First-principles data

1. TiAuSi (space group Pnma): DFT-r2SCAN DOS at the Fermi level (SOC included) 0.61 per eV per atom
2. rhombohedral NiPt3 (space group R-3m): DFT-r2SCAN magnetic moment per atom 0.4 μB/atom